{"formula": "Cd₂MgZnTe₄", "sg": "Amm2", "xc": "hybrid DFT (HSE06)", "volume [Å³/atom]": 33}
{"formula": "CaGa₄", "sg": "C2/m", "xc": "PET-OMat-S (machine-learned potential)", "remark": "doubtful", "volume [Å³/atom]": 21}
{"formula": "plutonium triiodide", "sg": "Cmcm", "xc": "rVV10", "volume [Å³/atom]": 38}
{"formula": "YScCu₂O₄", "sg": "C2/m", "xc": "DFT (PBEsol)", "remark": "doubtful: it relaxed to a cell whose proportions differ from the given one's by over 8%", "volume [Å³/atom]": 14}
{"formula": "AlBiS₂", "sg": "P2/c", "xc": "PET-OMat-S (machine-learned potential)", "volume [Å³/atom]": 22}
{"formula": "NbO2I", "sg": "Pnma", "xc": "SevenNet-0+D3(BJ) (machine-learned potential)", "volume [Å³/atom]": 20}
{"formula": "CsNaTlBi", "sg": "R3m", "xc": "DFT (PBEsol)", "volume [Å³/atom]": 39}
{"formula": "VIrGa", "sg": "P-62m", "xc": "DFT (PBEsol)", "volume [Å³/atom]": 14}